- WC [P-6m2], WC-type structure, in shear on (11-20) along [0001], other stresses relaxed: r2SCAN relative volume change at 1.4% shear strain 0.0 %, relative volume change at 3.5% shear strain 0.1 %, relative volume change at 7% shear strain 0.4 %, relative volume change at 10.5% shear strain 1.0 %, relative volume change at 14% shear strain 1.7 %, relative volume change at 17.5% shear strain 2.6 %
- zirconium nitride [Fm3̄m, cubic], strained along the (111) plane normal, no lateral cell relaxation: r2SCAN (remark: past the first instability in r2SCAN) dilatation at 18% applied strain in tension 18.0 %, dilatation at 21% applied strain in tension 21.0 %, dilatation at 24% applied strain in tension 24.0 %, dilatation at 27% applied strain in tension 27.0 %, dilatation at 30% applied strain in tension 30.0 %, dilatation at 33% applied strain in tension 33.0 %
- ruthenium [P6₃/mmc, hexagonal], ordered alloy formed by replacing 1 out of every 16 Ru atoms with Re, Ru₁₅Re (P6̄m2), uncharged cell, stretched in the [0001] direction with all other strains free to relax: r2SCAN dilatation at 10.5% applied strain in tension 6.7 %, dilatation at 11.1% applied strain in tension 7.0 %, dilatation at 11.4% applied strain in tension 7.2 %, dilatation at 11.8% applied strain in tension 7.4 %, dilatation at 12.5% applied strain in tension 7.8 %, dilatation at 15% applied strain in tension 9.2 %
- TaAl3 [I4/mmm], D022 structure, in tension along [100], other stresses relaxed: r2SCAN (remark: past the first instability in r2SCAN) dilatation at 13.8% applied strain in tension 7.7 %, dilatation at 14.6% applied strain in tension 8.1 %, dilatation at 15% applied strain in tension 8.1 %, dilatation at 15.6% applied strain in tension 8.2 %, dilatation at 16.2% applied strain in tension 7.6 %, dilatation at 17.5% applied strain in tension 1.5 %